DFT results

Task: estimate the HSE06 result for tetragonal Cu$_2$CdGeSe$_4$.
Answer: net magnetic moment μ 0.00 μ_B/atom